Calculated properties

r²SCAN + Landauer transport predicts that Mg at the Σ = 9 (114)[1-10] symmetric tilt grain boundary in bcc Mo (substitutional (Mo replaced), solute loading 1.19 atoms per nm²) (remark: this method missed its lab check on pure metals' clean boundaries; may not be converged) has a RA_doped − RA_clean of 0.014 fΩ m², a resistance–area product (RA) of 0.905 fΩ m², a mean electron reflectance of 52.7 % and a ballistic Landauer conductance per unit area of 0.5821 ×10¹⁵ S/m².